KCl (001) (rock salt type) with a CuAu (101) overlayer by r²SCAN+rVV10 with HSE06 band edges → electron Schottky barrier 2.88 eV
BaAg2 (011) (Imma)/Zr3GeO8 (101) (I-42m) stack by r²SCAN+rVV10 with HSE06 band edges (remark: this method failed a lab check: a barrier's change between two metals on one substrate) → electron Schottky barrier 1.27 eV, hole Schottky barrier 4.45 eV